DFT results

polar orthorhombic (Pca21) HfO2 with Ho on 18.8% of the cation sites and compensating vacancies on 4.69% of the O sites, stress-free, one quasi-random Hf26Ho6O61 cell
functional: r2SCAN+rVV10
remark: the polar phase is strongly distorted
mean Bader net atomic charge on holmium: 2.21 e
mean Bader net atomic charge on hafnium: 2.72 e
mean Bader net atomic charge on oxygen: -1.38 e